Computed values

## TS2 of H₂O₂-mediated oxidation of the Si-Sn bond in the SiF₃-SnH₃ cluster (SiGeSn model) in aqueous solution, 3 further explicit waters, etchant at 1 mol/L, multistep oxidation; at this point: Si-O forms
B3LYP-D4/C-PCM results
length of the Si–Sn bond to the leaving group: 2.612 Å
magnitude of the imaginary vibrational frequency: 35 cm^-1
incipient Si–O bond length: 2.704 Å
angle θ between the incipient bond and the bond to the leaving group (LG): 81 °